{"formula": "monoclinic HfO2", "sg": "P21/c", "case": "Pd on Hf's site, net spin 2 μB at charge +2 and 1 μB at charge +1", "xc": "HISS", "remark": "such values missed their lab check", "vertical emission energy if radiative (electron capture at charge +2) [eV]": 4.73}